First-principles data

- ScZr₃Ru₄ (Im-3m, cubic), (211) slab: DFT (r2SCAN) surface energy σ 2.5 J m⁻²
- Tl2TaNbO6 (Imma): r2SCAN with independent particles and HSE06's gap variation of the optical absorption onset with polarisation 0.00 eV, IPA optical dielectric constant 6.32, theoretical maximum solar cell efficiency for a film 500 nm thick 9.4 %, absorption coefficient at 589 nm 6.45 per μm
- KNaPtO₂ (P2₁/m, monoclinic): DFT (r2SCAN) theoretical E_gap 2.0 eV
- GaAlN₂ (P3m1, trigonal): evGW0 from r2SCAN lowest direct quasiparticle bandgap at the evGW₀ level 4.86 eV